Simulation summary

* MnPt4Fe5 in P4/m: N12 (remark: doubtful: it includes the strain energy of another functional's geometry) energy of formation -0.09 eV/atom
* Fe3Ge in Fm-3m: PBEsol+DMFT largest lasting moment of a d shell in the paramagnet 2.408 μB, largest instantaneous moment of a d shell 2.648 μB
* ZrPd2O6 (11-20) in P-31m, slab thickness = 7.6 Å: HISS calculated smallest direct gap 2.376 eV
* InClBr2 in P1, atomically thin sheet, 2-layer: r²SCAN+rVV10 cleavage energy 0.19 J/m2
* rock-salt CdS in Fm-3m: HSE06 onset of strong absorption (10 per μm) 3.450 eV, reflectance at 589 nm 23.42 %, refractive index at 589 nm 2.876, extinction coefficient at 589 nm 0.000, refractive index at 193 nm 1.638, extinction coefficient at 193 nm 1.872; vs experimental value: CdS (greenockite, P63mc): refractive index 2.506 (at 589 nm)
* CdSn2As2 in R-3m, (11-20) surface, 6.1 Å film: GGA-PBEsol density of states within about 0.2 eV of the Fermi level 0.397 states/eV per atom
* Ga5Al3As8 in P1: r²SCAN lattice constant a 4.001 Å, lattice constant b 6.924 Å, lattice constant c 13.77 Å
* Ta2WN3 in P3, Ti substituting for W, 1 in 6: HSE06 substitution energy -4.98 eV
* La2IrAu3Ga4 in P-4m2, neutral gold-on-gallium antisite (site 2 of 3), supercell of 30 atoms: BEEF-vdW density of states within about 0.4 eV of the Fermi level 0.598 states/eV per atom
* HfZrTa2Si2, slab model of the (100) surface, thickness: approx. 8 Å: GGA-PBEsol lattice constant a 3.807 Å, lattice constant b 14.55 Å, mean distance to the nearest neighbour 2.690 Å, height between the outermost atoms 6.039 Å
* CaAg2GeS4 in I222: HSE12s mean electron mass 0.26 m_e
* FeRhCoGa in F-43m: SevenNet-0 (machine-learned potential) (remark: without LO-TO splitting) top optical phonon 218 cm-1
* Ti2Sn3Se10 in C2/m, atomically thin sheet, 2-layer: rVV10 (remark: doubtful: the cells may differ in a second way, such as a distortion that only some of them made, so their differences needn't come from the stated change) density of states within about 0.2 eV of the Fermi level 0.264 states/eV per atom
* CoSn4 (110) in I41/acd, slab thickness = 4.3 Å: GGA-PBEsol density of states within about 0.2 eV of the Fermi level 0.657 states/eV per atom
* ZrSbSe in C2/m, Ge substituting for Sb, 1 in 10: v2-sregTM density of states within about 0.4 eV of the Fermi level 0.237 states/eV per atom
* Co5Ag3 in P3m1, gold replacing silver (site 2 of 3), doped with 16.7% gold: r²SCAN+SOC density of states within about 0.4 eV of the Fermi level 0.733 states/eV per atom, net spin moment of the cell 18.79 μB, largest spin moment on one atom 2.055 μB, largest orbital moment on one atom, in size 0.106 μB
* CsCd4P2Bi in C2/m: r²SCAN density of states within about 0.4 eV of the Fermi level 0.106 states/eV per atom
* niobium(IV) oxide in Cmcm: GGA-PBEsol density of states within about 0.4 eV of the Fermi level 0.423 states/eV per atom
* beta-ZnP2 in P21/c, Br substituting for Zn (site 1 of 2), 1 in 16: BLYP (remark: doubtful) net spin moment of the cell 0.243 μB, largest spin moment on one atom 0.034 μB
* ilmenite CdSnO3 in R-3: HSE06 calculated band gap 2.80 eV; vs experimental value: band gap 3.07 eV (ilmenite)
* FrNbOBr4 in C2, nitrogen replacing oxygen, 1 of 5 replaced: HSE06 (remark: doubtful: it relaxed to a cell whose proportions differ from the given one's by over 8%) calculated widest gap near the Fermi level 1.607 eV, calculated gap between filled and empty levels 1.384 eV, net spin moment of the cell 1 μB, largest spin moment on one atom 0.517 μB
* Al2AsSb in C2/m, Se substituting for Sb, 1 in 18: GGA-PBEsol density of states within about 0.4 eV of the Fermi level 0.365 states/eV per atom
* Mg2Ga3AlO8 in R3m: HSE06 calculated widest gap near the Fermi level 4.995 eV, calculated gap between filled and empty levels 4.995 eV
* Cs4RuO4 (010) in C2/m, slab thickness = 13.2 Å: r²SCAN net moment 0.22 μB/atom